DFT results

Zr4CoAu in I422, (100) surface, 10.0 Å film by EAM (force field) → γ_surf 1.25 J/m^2
SnPtTe4 in C2/m, (100) surface, 10.9 Å film by PBEsol → γ_surf 0.13 J/m^2
α-LiGaO2 in R-3m, (11-20) surface, 7.2 Å film by PBE (remark: doubtful: it includes the strain energy of another functional's geometry) → γ_surf 1.51 J/m^2
9R-ZnS in R3m, (11-20) surface, 5.7 Å film by PET-MAD-S 1.6 (machine-learned potential) → γ_surf 0.55 J/m^2
B1 InN(001) surface, 14.0 Å film by LDA → γ_surf 1.04 J/m^2
corundum-type In2O3 in R-3c, (0001) surface, 4.8 Å film by SevenNet-0+D3(BJ) (machine-learned potential) → γ_surf 1.31 J/m^2
B2 AlIr(110) surface, 8.4 Å film by LDA → γ_surf 2.24 J/m^2
rhombohedral Hf4CN3(11-20) surface in No. 166, 4.8 Å film by PET-MAD-S 1.6 (machine-learned potential) → γ_surf 3.29 J/m^2
orthorhombic Ag2Mg(001) surface in No. 71, 13.3 Å film by PBE+SOC (remark: doubtful: it includes the strain energy of another functional's geometry) → γ_surf 1.12 J/m^2
wurtzite InP(11-20) surface in No. 186, 6.2 Å film by PBEsol → γ_surf 0.67 J/m^2; vs experiment: InP (F-43m): surface energy 0.86 J/m² ((110) face, fracture surface energy)
HfZr in P-6m2, (11-20) surface, 8.0 Å film by PBE → γ_surf 1.75 J/m^2
MnP-type NiSi(001) surface, 11.2 Å film by WC (remark: doubtful: it includes the strain energy of another functional's geometry) → γ_surf 2.10 J/m^2
alpha-quartz SiO2 in P3121, (0001) surface, 5.5 Å film by SevenNet-0 (machine-learned potential) → γ_surf 2.22 J/m^2; vs experiment: SiO2 (quartz, P3121): mean surface energy 0.78 J/m² (powder)
trigonal GaSc2N3(10-10) surface in No. 164, 10.9 Å film by PET-OMat-S (machine-learned potential) → γ_surf 2.49 J/m^2
rhombohedral Cd2SSe(11-20) surface in No. 166, 7.8 Å film by WC (remark: doubtful: it includes the strain energy of another functional's geometry) → γ_surf 0.57 J/m^2
MnP in Pnma, (100) surface, 10.4 Å film by LDA (remark: doubtful) → γ_surf 3.11 J/m^2
trigonal Sn2CdAu(10-10) surface in No. 164, 3.9 Å film by PBEsol → γ_surf 0.50 J/m^2
B20 RuGe(001) surface in No. 198, 9.7 Å film by PET-OMat-S (machine-learned potential) → γ_surf 1.63 J/m^2
hcp Al in P63/mmc, (10-10) surface, 9.8 Å film by revPBE+D3(BJ) → γ_surf 1.48 J/m^2; vs experiment: Al (fcc, Fm-3m): mean surface energy 1.169 J/m² (polycrystal, ultrasonic measurement)
NiPt in R-3m, (10-10) surface, 4.6 Å film by PBEsol → γ_surf 2.29 J/m^2
monoclinic Ag5Mg2(001) surface in No. 12, 13.2 Å film by MACE-MPA-0 (machine-learned potential) → γ_surf 0.92 J/m^2
orthorhombic PtCoFe2(001) surface in No. 63, 4.1 Å film by r2SCAN (remark: doubtful: it includes the strain energy of another functional's geometry) → γ_surf 1.75 J/m^2
rhombohedral Zn4CdS5(11-20) surface in No. 160, 5.8 Å film by r2SCAN (remark: doubtful: it includes the strain energy of another functional's geometry) → γ_surf 0.53 J/m^2
orthorhombic NbTaN2(100) surface in No. 44, 5.8 Å film by MACE-MPA-0 (machine-learned potential) → γ_surf 2.54 J/m^2
monoclinic GeSe2O6(010) surface in No. 14, 7.0 Å film by PBE → γ_surf 0.53 J/m^2
In5P3As2 in Imm2, (100) surface, 4.3 Å film by PET-OMat-S (machine-learned potential) → γ_surf 0.42 J/m^2
orthorhombic NbTaHfC3(010) surface in No. 44, 9.0 Å film by rev-vdW-DF2 (remark: doubtful: it includes the strain energy of another functional's geometry) → γ_surf 1.90 J/m^2
hexagonal CdTe(11-20) surface, 13.8 Å film by SCAN (remark: doubtful: it includes the strain energy of another functional's geometry) → γ_surf 0.24 J/m^2
gamma-CuI(110) surface, 10.6 Å film by PBE+D3(BJ) → γ_surf 0.30 J/m^2
trigonal C2Si(11-20) surface in No. 156, 7.4 Å film by MACE-MPA-0 (machine-learned potential) → γ_surf 1.28 J/m^2
orthorhombic GaFe2N3(010) surface in No. 44, 14.2 Å film by PET-OMat-S (machine-learned potential) → γ_surf 1.52 J/m^2
monoclinic AlIn4Sb5(010) surface in No. 8, 4.6 Å film by vdW-DF-C09 (remark: doubtful: it includes the strain energy of another functional's geometry) → γ_surf 0.51 J/m^2